At the transition-state theory on PBEsol with r2SCAN+rVV10's prefactor level, an Cu monomer at a B step, the kind with triangular microfacets, on Cu(111) (remark: the same calculation in r2SCAN+rVV10 missed its lab check on barriers; the prefactor is assumed, and may be tenfold off) shows an exchange rate per path for step descent at 25 °C of 4.1e+08 s⁻¹, an exchange rate per path for step descent at 100 °C of 2.2e+09 s⁻¹, an exchange rate per path for step descent at 250 °C of 1.6e+10 s⁻¹ and an exchange rate per path for step descent at 400 °C of 4.6e+10 s⁻¹.